Compound, Symmetry, System, Functional, Remark, Surface formation energy [J/m²]
calcium zinc oxide Ca4ZnO5, "I4, no. 79", (001) facet, DFT-r2SCAN, -, 0.77
praseodymium cadmium nitride Pr3CdN, "Pm-3m, no. 221", (100) facet, DFT-r2SCAN, -, 0.86
Ra5Rh14B10, Fmmm, (117) surface, DFT-r2SCAN, -, 0.77
Ta-Be-Zn compound TaBeZn, "Imma, no. 74", (011) facet, DFT-r2SCAN, -, 2.35
OsZn15Sn16As24N8, "P1, no. 1", (001) facet, DFT-r2SCAN, -, 0.69
scandium vanadium oxide Sc6VO12, "R-3, no. 148", (0001) facet, DFT-r2SCAN, -, 0.81
Sr-Ni-Rh compound Sr2NiRh, "Amm2, no. 38", (001) facet, DFT-r2SCAN, -, 0.40
Hg2CdSe2S, "Cmc21, no. 36", (110) facet, r2SCAN+rVV10, -, 0.33
Ti-Pd compound Ti3Pd5, "P4/mmm, no. 123", (110) facet, DFT-PBEsol, -, 1.74
perovskite LuGaO3, "Pnma, no. 62", (120) facet, DFT-r2SCAN, -, 1.60
Mg15CdTe8S8, C2, (011) surface, DFT-r2SCAN, -, 0.48
Al5As3Se3, Cm, (101) surface, DFT-r2SCAN, -, 0.70
ordered Ta0.5Nb1.5InC, "P3m1, no. 156", (0001) facet, r2SCAN+rVV10, -, 2.13
Mg-Pt compound Mg3Pt5, "Cmmm, no. 65", (001) facet, DFT-r2SCAN, -, 1.70
Ba8Sr7WO4(O2)14, "P1, no. 1", (010) facet, DFT-r2SCAN, perhaps lowered by a distortion, 0.52
indium niobium oxide InNb3O9, "P21, no. 4", (001) facet, DFT-r2SCAN, -, 1.00
HfW15B16, C2, (51-1) surface, DFT-r2SCAN, -, 2.46
molybdenum aluminum germanide MoAlGe, "P3212, no. 153", (11-21) facet, DFT-r2SCAN, -, 1.89
lanthanum iridium oxide La2IrO6, "P212121, no. 19", (112) facet, DFT-r2SCAN, -, 0.90
La9Al5Se21, R3, (01-12) surface, DFT-r2SCAN, -, 0.58
LaSbS3, "P21/c, no. 14", (010) facet, DFT-r2SCAN, -, 0.28
mercury rhodium sulfide HgRh2S4, "Fd-3m, no. 227", (111) facet, DFT-r2SCAN, -, 0.90
pyrochlore Ca2Ir2O7, -, (331) facet, r2SCAN+rVV10, -, 1.62
bismuth scandium telluride BiSc3Te2, "R-3m, no. 166", (01-12) facet, r2SCAN+rVV10, -, 0.78
scandium tungsten silicide ScWSi, "P-62m, no. 189", (30-31) facet, DFT (LDA), -, 2.34
Ag2CdSnSeS3, Pc, (110) surface, DFT-r2SCAN, -, 0.28
calcium gold arsenide Ca2Au3As, "Fmmm, no. 69", (110) facet, DFT-r2SCAN, -, 0.66
cubic dinitrogen tetroxide, "Im-3, no. 204", (100) facet, r2SCAN+rVV10, -, 0.14
half-Heusler VCoSb, -, (331) facet, DFT-r2SCAN, -, 1.39
V4GaN2, Cmcm, (011) surface, DFT-r2SCAN, -, 2.03
In2TeSe4, "I4/m, no. 87", (110) facet, DFT-r2SCAN, -, 0.23
Cr-Ir-Zn compound CrIr2Zn, "P4/mmm, no. 123", (102) facet, DFT-r2SCAN, -, 2.15